At the DFT-PBEsol level, orthorhombic Si3GeSn2 (space group Imm2, no. 44) shows a lowest optical phonon at the zone centre (negative if imaginary) of 56.38 cm⁻¹.

According to SevenNet-l3i5 (machine-learned potential), rhombohedral WVZrC2 (space group R3m, no. 160) has a lowest optical phonon at the zone centre (negative if imaginary) of 105.9 cm⁻¹.

According to SevenNet-0 (machine-learned potential), orthorhombic In3PAs2 (space group C222_1, no. 20) has a lowest optical phonon at the zone centre (negative if imaginary) of 53.23 cm⁻¹.

According to DFT-PBEsol, InGa2AlSb4 (space group P3m1) has a lowest optical phonon at the zone centre (negative if imaginary) of 28.70 cm⁻¹.

At the SevenNet-0 (machine-learned potential) level, trigonal SnPb2S2Se (space group P3m1, no. 156) shows a lowest optical phonon at the zone centre (negative if imaginary) of -37.46 cm⁻¹.

At the PET-OMat-S (machine-learned potential) level, tetragonal Ru2NbTa (space group P4/mmm, no. 123) shows a lowest optical phonon at the zone centre (negative if imaginary) of 107.3 cm⁻¹.

According to PET-OMat-S (machine-learned potential), trigonal NbSiC2 (space group P3m1, no. 156) has a lowest optical phonon at the zone centre (negative if imaginary) of 64.40 cm⁻¹.

At the PET-MAD-S 1.6 (machine-learned potential) level, rhombohedral Zn5S4Se (space group R3m, no. 160) shows a lowest optical phonon at the zone centre (negative if imaginary) of 44.63 cm⁻¹.